Calculated properties

## low-density amorphous InGaZnO4 (5.24 g/cm³), Zn atom (bonded to 3 O; to 4 O without the defect; 3.34 Å from the defect) at an O vacancy holding one H (charge +1; as H on metal; the missing O was bonded to 1 In and 2 Zn; nearest metals In at 1.9 Å, Zn at 2.2 Å, Zn at 2.3 Å, Zn at 3.3 Å and In at 4.1 Å)
r2SCAN results
remark: such values missed their lab check; a learned potential made the glass; includes a lasting rearrangement of the glass
quadrupole coupling C_Q of ⁶⁷Zn: 49.4 MHz
field-gradient asymmetry η: 0.23

## Mo native oxide, modeled as a-MoO3 with 4.1 OH/nm², MoO2Cl2 adsorbed on a full inhibitor layer of (dimethylamino)trimethylsilane (bound by SiMe3(NMe2) + H* → SiC3H9* + C2H7N; 2.7 per nm²), less one molecule per cell,, surface cell area 1.46 nm²
ωB97M-V//r2SCAN+rVV10 results
remark: not checked against measurements; one patch of a glass that a learned potential made
molecular adsorption energy (negative if bound): -0.96 eV

## the gas-phase reaction YCp2(NCO) → YCp2 + NCO
PBE0-D3(BJ) results
Y-N distance to the leaving ligand in the reactant: 2.186 Å
total Wiberg-Mayer bond order to the leaving ligand: 0.69
relaxed force constant of the bond that breaks: 198 N/m
Bader charge on the leaving ligand in the reactant: -0.80 e
electronic dissociation energy to unrelaxed fragments: 534 kJ/mol

## amorphous indium gallium zinc oxide with an atomic ratio of In:Ga:Zn = 1:3:6, O atom (of a hydroxyl; neighbours Ga at 1.90 Å (which has 4 O), Zn at 2.08 Å (4 O), Zn at 2.18 Å (4 O); H at 1.005 Å; 1.01 Å from the defect) at interstitial H (charge -1; as a hydroxyl; nearest metals Ga at 2.3 Å, Zn at 2.4 Å, Zn at 2.7 Å, Zn at 2.8 Å and In at 3.0 Å)
r2SCAN ΔSCF results
remark: a learned potential made the glass; metals trap two of the electrons, and in HSE06 such forms are almost never as stable as charge +1; without the cell's charged background, about 0.2 eV higher per unit of positive charge
core-level O 1s binding-energy shift (relative to its element's mean in the defect-free film): 2.00 eV

## SiOF + F⁻ channel of DEA to gaseous SiOF2
ωB97M-V//ωB97X-D3(BJ) results
remark: not checked against measurements
thermochemical threshold energy at 0 K: 2.82 eV

## bare Mo(110), surface Mo atom (bonded to 10 Mo, and to I of the adsorbate; level with the adsorbate-free surface's top heavy atom; one of 3 alike) beside reacted EtI (split into C2H5 (on Mo) and I (on Mo)), coverage 0.89 per nm²
RPBE ΔSCF on r2SCAN+rVV10 geometries results
remark: its lab check passed, but had no case like this; other products may be lower
core-level Mo 3d5/2 binding energy (from the Fermi level, calibrated to one measured line): 227.66 eV
core-level Mo 3d5/2 binding-energy shift (relative to the substrate's own line): -0.24 eV

## the sublimation 1/2 Ag2(thd)2(PEt3)2(s) → AgC17H34O2P(g), molecular crystal, space group P-1, 2 formula units per primitive cell
rev-vdW-DF2 results
remark: this method missed its lab check on differences between like compounds; this functional's sublimation energies depend on the pseudopotentials
static sublimation energy (no vibrations): 150.4 kJ/mol
sublimation enthalpy at 298 K (estimated as the static energy minus 2RT): 145.4 kJ/mol

## HfO2 [Pca21], Lu on Hf's site, net spin 1 μB at charge 0 and 0 μB at charge -1
HISS results
remark: the same atoms are lower as another defect; the carrier changes its orbital on the way; from an extrapolated curve; such barriers missed their lab check, and real ones can be far lower
classical capture barrier from the configuration-coordinate curves (hole capture at charge -1): 0.01 eV

## amorphous SiO2 on amorphous InGaZnO4 (model 2), Si atom (bonded to 3 O at 1.61 to 1.62 Å and 1 N at 1.69 Å; bonded to the added N; 5.2 Å into the amorphous SiO2 from the interface) at an O vacancy with added NH (charge 0; 6.3 Å into the amorphous SiO2 from the interface) in a stack
r2SCAN ΔSCF on HSE06 geometries results
remark: atoms' shifts narrowly missed their lab check; one small model of the interface; the frozen core made Si's shifts 12% too large in test molecules
core-level Si 2p binding-energy shift (relative to the mean line inside the amorphous SiO2 without the defect): -0.41 eV

## Zr5Sn4 [P63/mcm], r2SCAN structure
PBEsol results
mean Fermi velocity: 3.66 ×10⁵ m/s

## gallium arsenide, chromium replacing gallium (CrGa), total magnetization (μB): 3 for q = 0, 4 for q = -1
HISS results
remark: such values missed their lab check
emission width at 0 K (electron capture at charge 0): 0.11 eV
emission width at 0 K (hole capture at charge -1): 0.12 eV

## surface reaction C2H5(ads) → C2H4(ads) + H(ads) on the Mo/N-terminated (001) plane of β-Mo2N
harmonic transition-state theory on optB88-vdW//rev-vdW-DF2 results
remark: the same calculation in rev-vdW-DF2 missed its lab check on barriers
log10 of the forward rate constant in s⁻¹ (200 °C): 8.9
log10 of the forward rate constant in s⁻¹ (300 °C): 9.6
log10 of the forward rate constant in s⁻¹ (400 °C): 10.1
log10 of the backward rate constant in s⁻¹ (300 °C, per site at unit coverages): 5.7